First-principles data

clean m-ZrO2(-111), I atom (bonded to 2 Zr of the surface) of reacted SiH2I2 (split into H2ISi (on O and Zr) and I (on Zr)), at a coverage of 0.75/nm² | r2SCAN ΔSCF on r2SCAN+rVV10 geometries (remark: not checked against measurements; other products may be lower) | I 3d5/2 XPS chemical shift referenced to the I atom bonded to Si in the free SiH2I2 molecule: -2.67 eV | initial-state I 3d5/2 chemical shift referenced to Si-bonded I in the free SiH2I2 molecule: -1.12 eV | final-state contribution to the I 3d5/2 core-level shift relative to I bonded to Si in gas-phase SiH2I2: -1.55 eV